amorphous Ga2O3 (a-Ga2O3), Ga atom (bonded to 4 O; 3.29 Å from the defect) at an O vacancy with one H 2.6 Å away (charge -1; as H on metal; the missing O was bonded to 4 Ga; the metals nearest to the vacant site are Ga at 1.5 Å, Ga at 1.8 Å, Ga at 2.3 Å, Ga at 2.3 Å and Ga at 3.3 Å) by DFT (r2SCAN) (remark: not checked against measurements; a learned potential made the glass; metals trap two of the electrons; without the cell's charged background, about 0.2 eV higher per unit of positive charge; with the core hole its sign may differ) -> initial-state Ga 1s binding-energy shift (relative to its element's mean in the defect-free film) -0.11 eV, initial-state Ga 1s binding-energy shift (relative to the same atom without the defect) -0.18 eV
amorphous indium gallium oxide with an atomic In:Ga ratio of 1:5, Ga atom (bonded to 4 O; 3.24 Å from the defect) at an O vacancy with two H 4.0 and 5.8 Å away (charge +2; as one H on metal and a hydroxyl; the missing O was bonded to 3 Ga; the metals nearest to the vacant site are Ga at 2.1 Å, Ga at 2.2 Å, Ga at 2.6 Å, Ga at 2.8 Å and Ga at 3.0 Å) by DFT (r2SCAN) (remark: not checked against measurements; a learned potential made the glass; includes a lasting rearrangement of the glass; without the cell's charged background, about 0.2 eV higher per unit of positive charge; with the core hole its sign may differ) -> initial-state Ga 1s binding-energy shift (relative to its element's mean in the defect-free film) 0.18 eV, initial-state Ga 1s binding-energy shift (relative to the same atom without the defect) 0.15 eV